Relaxed structures from a DFT study of Sn on In's site at the In core of the 90° Shockley partial in InP (F-43m)

They can include metastable forms and reference structures, such as a clean host or a free molecule. Learned potentials proposed many of the starting structures, and made any amorphous part.

The defect in the dipole's cell (In287P288Sn, charge +2, net moment 1 μB), relaxed in r2SCAN:
576
Lattice="20.4103 -20.5032 0.021 22.9027 20.5032 -0.0398 0 0 16.707" pbc="T T T"
P 11.416 -10.675 0.021
P 28.303 -7.262 -0.001
In 8.947 -6.383 0.014
In 30.702 -6.428 0.021
P 30.782 -3.864 0.007
P 37.695 -3.928 -0.002
P 8.844 -3.823 0.014
In 3.961 -2.984 0.007
In 1.111 0.427 0.004
In 8.188 0.412 0.039
P 36.881 2.933 -0.008
P 22.078 2.992 -0.014
P 15.012 3.088 -0.01
In 17.413 3.9 -0.002
In 24.499 3.869 -0.016
P 17.435 6.436 0.003
P 24.601 6.422 -0.008
P 31.882 6.356 0.038
In 34.307 7.243 -0.008
In 19.834 7.283 -0.006
In 27.023 7.266 -0.002
P 12.65 9.797 -0.014
P 19.839 9.83 0.002
P 27.053 9.826 -0.007
In 15.044 10.635 0.031
In 22.237 10.693 -0.011
In 29.472 10.678 0.007
P 22.183 13.25 -0.016
P 29.438 13.242 -0.015
In 17.394 14.029 -0.005
In 24.587 14.102 -0.022
In 19.642 17.494 -0.032
P 3.54 -0.444 0.071
In 31.868 3.777 0.111
P 15.007 13.179 0.087
Sn 14.506 0.604 0.193
In 33.186 -3.086 0.287
P 33.935 -0.616 0.901
In 11.905 0.603 1.541
P 36.008 -0.629 1.741
P 12.744 -3.735 1.925
In 12.668 -6.324 2.028
In 15.259 -2.946 2.046
P 30.047 -0.498 2.003
In 25.393 0.447 1.988
In 40.856 0.447 2.042
P 11.432 3.066 2.004
In 6.748 3.9 2.033
In 9.055 7.293 2.027
In 23.228 17.511 2.05
P 17.628 -17.508 2.09
In 20.038 -16.648 2.096
P 19.913 -14.094 2.093
P 27.081 -14.06 2.068
In 15.031 -13.274 2.097
In 22.318 -13.241 2.092
P 15.037 -10.692 2.092
P 22.286 -10.684 2.087
P 29.448 -10.674 2.075
In 31.857 -9.892 2.086
In 10.214 -9.777 2.114
In 17.463 -9.831 2.094
In 24.683 -9.821 2.087
P 31.845 -7.357 2.091
P 17.519 -7.26 2.096
P 24.72 -7.265 2.084
P 10.228 -7.186 2.1
In 19.947 -6.413 2.089
In 27.119 -6.42 2.083
P 27.225 -3.862 2.073
P 5.221 -3.821 2.106
P 20.101 -3.849 2.092
In 36.516 -3.141 2.101
In 22.529 -2.972 2.076
In 29.622 -3.039 2.092
In 7.639 -2.926 2.139
P 15.899 -0.421 2.072
P 22.948 -0.43 2.055
In 4.785 0.431 2.134
In 18.299 0.45 2.081
P 4.392 2.975 2.072
P 18.521 2.995 2.089
P 25.709 2.993 2.061
In 35.546 3.716 2.079
In 28.167 3.824 2.071
In 20.922 3.867 2.081
In 13.798 3.956 2.064
P 35.508 6.313 2.068
P 21.008 6.418 2.083
P 28.243 6.391 2.08
P 13.846 6.478 2.075
In 30.677 7.234 2.131
In 16.252 7.275 2.093
In 23.412 7.286 2.082
P 16.247 9.813 2.113
P 23.438 9.842 2.08
P 30.705 9.816 2.095
In 18.64 10.668 2.091
In 25.849 10.698 2.08
P 18.588 13.217 2.092
P 25.812 13.259 2.07
In 20.974 14.088 2.075
In 28.226 14.121 2.076
P 20.841 16.643 2.057
P 22.855 20.059 2.053
In 34.226 -6.536 2.222
P 33.034 2.882 2.249
P 7.248 -0.384 2.254
P 34.167 -3.999 2.409
In 32.351 0.414 2.648
P 12.353 -0.448 3.849
In 28.829 0.428 4.037
In 37.088 0.426 3.991
P 13.862 -7.19 4.148
In 11.625 -2.924 4.082
P 26.441 -0.44 4.129
P 39.57 -0.438 4.057
P 14.939 2.988 4.125
P 36.852 2.969 4.148
P 7.878 3.099 4.142
In 39.292 3.836 4.13
In 10.252 3.958 4.117
P 10.258 6.49 4.113
P 24.443 16.65 4.142
In 19.641 17.527 4.133
P 21.234 -17.52 4.183
In 23.63 -16.659 4.186
P 16.278 -14.107 4.18
P 23.508 -14.107 4.181
In 18.697 -13.249 4.18
In 25.898 -13.247 4.173
P 11.421 -10.685 4.194
P 18.677 -10.687 4.177
P 25.854 -10.698 4.174
In 28.248 -9.867 4.168
In 13.834 -9.78 4.171
In 21.091 -9.834 4.176
P 21.14 -7.273 4.174
P 28.248 -7.328 4.173
In 30.66 -6.591 4.186
In 16.308 -6.368 4.172
In 23.546 -6.405 4.17
In 9.026 -6.256 4.191
P 30.64 -4.069 4.164
P 37.706 -3.902 4.203
P 16.427 -3.79 4.175
P 23.685 -3.848 4.165
P 9.06 -3.644 4.195
In 3.941 -2.991 4.186
In 18.904 -2.975 4.172
In 26.092 -2.986 4.16
P 3.566 -0.445 4.192
P 19.347 -0.438 4.212
In 1.151 0.434 4.159
In 14.725 0.433 4.177
In 21.79 0.44 4.166
P 29.357 2.946 4.182
P 22.086 2.989 4.166
In 17.33 3.855 4.166
In 24.509 3.86 4.154
P 31.879 6.349 4.243
P 17.414 6.403 4.179
P 24.615 6.42 4.163
In 34.31 7.229 4.163
In 12.653 7.299 4.162
In 19.814 7.262 4.171
In 27.037 7.28 4.165
P 12.644 9.832 4.17
P 19.831 9.813 4.175
P 27.079 9.848 4.163
In 15.053 10.621 4.209
In 22.228 10.683 4.169
In 29.501 10.725 4.174
P 22.178 13.238 4.163
P 29.507 13.309 4.157
In 17.397 14.047 4.187
In 24.58 14.095 4.157
In 31.852 3.769 4.332
P 15.028 13.157 4.263
In 8.345 0.584 4.386
In 32.926 -3.124 4.488
P 32.25 -0.635 5.127
In 10.854 0.616 5.609
P 30.171 -0.634 5.948
P 36.125 -0.502 6.136
In 40.825 0.433 6.147
In 29.583 -3.128 6.238
In 25.351 0.46 6.243
P 11.433 3.05 6.168
In 20.897 3.849 6.25
In 13.805 3.894 6.201
In 28.13 3.854 6.243
P 13.839 6.435 6.236
In 9.064 7.286 6.218
P 25.806 13.243 6.243
In 20.976 14.097 6.247
In 28.219 14.1 6.24
P 20.838 16.655 6.225
In 23.226 17.523 6.228
P 22.859 20.073 6.196
P 17.605 -17.518 6.262
In 20.022 -16.661 6.268
P 19.903 -14.103 6.271
P 27.086 -14.063 6.274
In 22.31 -13.251 6.269
In 15.073 -13.228 6.268
P 15.053 -10.659 6.255
P 22.277 -10.692 6.267
P 29.452 -10.676 6.258
In 31.855 -9.873 6.286
In 10.216 -9.78 6.281
In 17.477 -9.814 6.261
In 24.675 -9.83 6.259
P 24.706 -7.276 6.262
P 31.846 -7.336 6.297
P 10.229 -7.189 6.276
P 17.525 -7.248 6.25
In 19.953 -6.409 6.259
In 27.108 -6.45 6.264
In 12.667 -6.323 6.259
P 27.189 -3.897 6.26
P 5.207 -3.847 6.263
P 20.101 -3.849 6.253
P 12.737 -3.73 6.262
In 22.528 -2.978 6.255
In 36.508 -3.049 6.275
In 7.616 -2.938 6.265
In 15.238 -2.946 6.294
P 7.041 -0.438 6.348
P 22.937 -0.437 6.257
In 4.655 0.429 6.315
In 18.143 0.438 6.293
P 4.392 2.983 6.261
P 18.482 2.979 6.256
P 25.688 3.003 6.253
In 35.64 3.84 6.278
In 6.757 3.895 6.257
P 21 6.405 6.257
P 28.231 6.413 6.261
P 35.558 6.401 6.253
In 16.236 7.263 6.267
In 23.408 7.272 6.25
In 30.664 7.261 6.306
P 16.244 9.804 6.296
P 23.435 9.829 6.254
P 30.7 9.836 6.27
In 18.639 10.656 6.264
In 25.847 10.683 6.251
P 18.596 13.204 6.265
In 34.238 -6.526 6.366
P 15.668 -0.399 6.379
P 33.22 2.938 6.431
P 34.191 -3.984 6.484
In 33.845 0.462 6.821
P 10.711 -0.419 8.033
In 29.126 0.434 8.189
In 37.364 0.402 8.168
In 25.893 -13.199 8.347
P 25.875 -10.652 8.348
In 28.277 -9.817 8.344
P 13.892 -7.237 8.326
In 16.331 -6.406 8.349
P 16.476 -3.844 8.346
P 23.691 -3.839 8.346
In 18.927 -2.996 8.348
In 26.1 -2.961 8.341
In 11.287 -2.932 8.266
P 19.346 -0.457 8.342
P 39.752 -0.453 8.28
P 26.633 -0.433 8.257
In 21.761 0.443 8.329
P 36.881 2.934 8.345
P 7.943 2.99 8.327
P 22.069 2.989 8.34
P 29.39 2.975 8.309
P 14.956 3.133 8.336
In 10.287 3.918 8.261
In 17.372 3.899 8.344
In 24.492 3.868 8.338
In 39.295 3.851 8.324
P 24.599 6.422 8.345
P 10.259 6.454 8.301
In 34.307 7.243 8.346
In 12.657 7.265 8.326
In 19.83 7.282 8.346
P 12.652 9.8 8.339
P 27.055 9.828 8.346
In 22.237 10.694 8.342
P 29.446 13.25 8.338
P 22.184 13.25 8.337
In 17.395 14.03 8.348
In 24.589 14.103 8.331
P 24.46 16.66 8.314
In 19.641 17.495 8.321
P 21.225 -17.52 8.358
In 23.619 -16.656 8.364
P 16.281 -14.093 8.361
P 23.513 -14.098 8.357
In 18.7 -13.236 8.36
P 11.416 -10.675 8.375
P 18.672 -10.672 8.356
In 13.841 -9.812 8.351
In 21.089 -9.825 8.355
P 21.135 -7.262 8.353
P 28.304 -7.265 8.352
In 8.956 -6.372 8.367
In 23.546 -6.401 8.351
In 30.704 -6.432 8.375
P 30.783 -3.867 8.361
P 37.695 -3.927 8.351
P 8.865 -3.807 8.367
In 3.966 -2.982 8.361
P 3.548 -0.443 8.423
In 1.117 0.429 8.356
In 8.256 0.431 8.399
P 17.431 6.438 8.355
P 31.882 6.356 8.391
In 27.022 7.267 8.352
P 19.839 9.831 8.355
In 15.045 10.637 8.384
In 29.475 10.683 8.36
P 15.008 13.181 8.44
In 14.645 0.628 8.498
In 31.868 3.777 8.465
In 33.186 -3.087 8.641
P 33.935 -0.617 9.254
In 11.934 0.625 9.982
P 36.008 -0.629 10.095
P 12.74 -3.745 10.291
In 25.383 0.446 10.341
P 17.629 -17.507 10.442
In 20.038 -16.647 10.447
P 19.914 -14.093 10.445
P 27.085 -14.057 10.421
In 22.319 -13.241 10.444
P 15.036 -10.691 10.446
P 22.286 -10.684 10.439
P 29.45 -10.676 10.429
In 31.86 -9.895 10.443
In 17.461 -9.827 10.449
In 24.684 -9.822 10.44
P 31.847 -7.36 10.446
P 24.72 -7.267 10.436
In 19.944 -6.41 10.444
In 27.12 -6.422 10.435
In 12.665 -6.332 10.385
P 27.226 -3.865 10.425
P 20.094 -3.846 10.448
In 15.251 -2.968 10.411
In 22.523 -2.972 10.431
In 29.623 -3.041 10.444
P 30.049 -0.5 10.356
P 22.935 -0.43 10.408
In 18.242 0.441 10.435
In 40.854 0.448 10.392
P 4.4 2.976 10.425
P 18.495 2.987 10.432
P 25.706 2.992 10.413
P 11.419 3.081 10.376
In 35.546 3.716 10.432
In 28.164 3.823 10.423
In 6.754 3.904 10.39
In 20.901 3.86 10.429
In 13.787 3.969 10.432
P 35.508 6.314 10.421
P 21.002 6.413 10.435
P 28.241 6.39 10.433
P 13.841 6.489 10.438
In 9.061 7.291 10.382
In 16.25 7.276 10.446
In 23.407 7.283 10.435
P 23.437 9.841 10.434
P 30.703 9.815 10.448
In 18.64 10.668 10.445
In 25.849 10.698 10.433
P 18.588 13.218 10.446
P 25.814 13.26 10.424
In 20.974 14.088 10.428
In 28.229 14.124 10.429
P 20.841 16.643 10.41
In 23.228 17.511 10.401
P 22.852 20.058 10.4
In 15.03 -13.273 10.451
In 10.212 -9.778 10.468
P 17.513 -7.254 10.454
P 10.225 -7.188 10.456
P 5.228 -3.817 10.459
In 36.516 -3.141 10.455
In 7.647 -2.921 10.49
P 15.833 -0.452 10.484
In 4.802 0.433 10.48
In 30.676 7.233 10.484
P 16.247 9.815 10.467
In 34.227 -6.536 10.576
P 7.273 -0.376 10.595
P 33.034 2.881 10.602
P 34.167 -4 10.763
In 32.352 0.414 11.002
P 12.35 -0.46 12.272
In 37.089 0.426 12.345
In 11.615 -2.938 12.446
P 39.57 -0.438 12.409
In 28.829 0.427 12.387
P 21.233 -17.52 12.534
In 23.629 -16.659 12.537
P 16.278 -14.107 12.532
P 23.507 -14.107 12.532
In 18.697 -13.249 12.532
In 25.897 -13.247 12.526
P 11.42 -10.686 12.547
P 18.677 -10.687 12.529
P 25.854 -10.698 12.526
In 28.248 -9.868 12.521
In 13.834 -9.782 12.526
In 21.091 -9.835 12.528
P 21.14 -7.274 12.525
P 28.248 -7.328 12.525
P 13.86 -7.193 12.506
In 30.661 -6.591 12.539
In 16.306 -6.369 12.538
In 23.546 -6.406 12.522
In 9.023 -6.259 12.548
P 30.641 -4.069 12.518
P 16.419 -3.79 12.548
P 23.685 -3.849 12.516
In 3.94 -2.991 12.536
In 18.897 -2.975 12.529
In 26.092 -2.988 12.511
P 3.559 -0.445 12.526
P 26.442 -0.441 12.477
In 1.146 0.434 12.503
In 21.771 0.44 12.516
P 29.356 2.945 12.534
P 14.935 2.991 12.489
P 22.08 2.987 12.511
P 36.852 2.969 12.501
P 7.874 3.105 12.502
In 39.292 3.836 12.483
In 17.328 3.855 12.517
In 24.505 3.858 12.503
In 10.248 3.963 12.495
P 17.412 6.403 12.532
P 24.612 6.419 12.515
P 10.257 6.494 12.476
In 34.31 7.228 12.516
In 12.654 7.297 12.531
In 19.812 7.261 12.524
In 27.035 7.278 12.517
P 12.644 9.83 12.531
P 19.83 9.812 12.529
P 27.077 9.847 12.517
In 22.227 10.682 12.522
In 29.5 10.723 12.528
P 22.177 13.238 12.515
P 29.504 13.307 12.512
In 17.397 14.046 12.54
In 24.579 14.094 12.509
P 24.442 16.649 12.494
In 19.641 17.526 12.486
P 37.706 -3.903 12.556
P 9.053 -3.646 12.554
P 19.317 -0.434 12.566
In 14.712 0.441 12.587
P 31.879 6.348 12.595
In 15.053 10.621 12.564
P 15.028 13.156 12.617
In 8.34 0.59 12.743
In 31.852 3.769 12.685
In 32.926 -3.124 12.841
P 32.251 -0.635 13.48
In 10.826 0.602 14.005
P 30.171 -0.633 14.299
P 36.126 -0.502 14.49
In 40.825 0.432 14.499
P 11.434 3.037 14.537
P 22.86 20.073 14.546
P 17.604 -17.519 14.615
In 20.021 -16.662 14.62
P 19.903 -14.104 14.623
P 27.081 -14.064 14.629
In 22.31 -13.252 14.621
In 15.073 -13.23 14.622
P 15.054 -10.662 14.61
P 22.277 -10.693 14.619
P 29.449 -10.673 14.613
In 31.852 -9.87 14.642
In 10.215 -9.782 14.634
In 17.479 -9.819 14.616
In 24.675 -9.83 14.612
P 17.529 -7.254 14.607
P 24.707 -7.277 14.614
P 10.227 -7.192 14.632
In 19.955 -6.41 14.611
In 27.108 -6.449 14.616
In 12.665 -6.327 14.618
P 5.198 -3.851 14.617
P 20.104 -3.851 14.603
P 27.189 -3.896 14.612
P 12.728 -3.733 14.628
In 29.583 -3.127 14.591
In 22.531 -2.979 14.606
In 36.509 -3.049 14.628
In 7.603 -2.936 14.62
P 22.939 -0.438 14.599
In 25.353 0.46 14.59
P 4.381 2.981 14.614
P 18.496 2.988 14.604
P 25.687 3.003 14.602
In 35.64 3.84 14.631
In 6.746 3.893 14.616
In 13.81 3.874 14.578
In 20.91 3.853 14.6
In 28.13 3.853 14.594
P 13.842 6.417 14.603
P 21.002 6.407 14.61
P 28.231 6.412 14.613
P 35.558 6.4 14.607
In 9.057 7.29 14.576
In 16.237 7.258 14.623
In 23.409 7.272 14.604
P 23.434 9.829 14.608
P 30.699 9.834 14.623
In 18.638 10.654 14.618
In 25.846 10.681 14.605
P 18.595 13.202 14.618
P 25.802 13.241 14.596
In 20.975 14.096 14.6
In 28.215 14.097 14.594
P 20.837 16.654 14.578
In 23.225 17.523 14.58
P 31.845 -7.334 14.652
In 34.237 -6.526 14.72
In 15.225 -2.944 14.667
P 7.001 -0.441 14.679
In 4.626 0.425 14.658
In 18.157 0.452 14.67
In 30.663 7.26 14.659
P 16.244 9.8 14.651
P 34.191 -3.984 14.838
P 15.671 -0.378 14.804
P 33.22 2.938 14.784
In 33.846 0.462 15.174
P 10.593 -0.449 16.38
In 29.127 0.435 16.541
In 37.366 0.401 16.523
In 11.258 -2.937 16.619
P 39.755 -0.453 16.635
P 26.635 -0.431 16.607
In 10.276 3.915 16.618
P 21.219 -17.522 16.712
In 23.612 -16.656 16.717
P 16.282 -14.095 16.715
P 23.51 -14.099 16.711
In 18.701 -13.24 16.714
In 25.889 -13.199 16.702
P 18.675 -10.677 16.71
P 25.872 -10.652 16.703
In 13.842 -9.815 16.705
In 21.09 -9.827 16.708
In 28.273 -9.814 16.699
P 21.138 -7.264 16.705
P 13.894 -7.24 16.68
In 16.334 -6.41 16.703
In 23.548 -6.401 16.704
P 16.484 -3.846 16.7
P 23.694 -3.838 16.698
In 18.936 -2.998 16.7
In 26.102 -2.96 16.693
P 19.378 -0.461 16.693
In 21.785 0.445 16.679
P 7.933 2.982 16.68
P 29.389 2.975 16.662
In 39.295 3.849 16.678
P 10.253 6.452 16.654
In 12.651 7.263 16.68
P 24.455 16.659 16.668
